alpha-AlF$_{3}$ (01$\bar{1}$2), 6-fold coordinated site, reaction Al(hfac)* + F* + Hhfac(g) → Al(hfac)2* + HF(g) at a top Al atom (originally bonded to 6 F), 1.92 nm² cell; ωB97M-V//r2SCAN+rVV10 (remark: not checked against measurements; a state may be metastable); reaction energy of the ligand's uptake: 0.08 eV
($\bar{1}$11) HfF$_{4}$, reaction HfCl2* + F* + HCl(g) → HfCl3* + HF(g) at a top Hf atom (originally bonded to 6 F), 1.78 nm² cell; rev-vdW-DF2//r2SCAN+rVV10 (remark: not checked against measurements; a state may be metastable); reaction energy of the ligand's uptake: 0.51 eV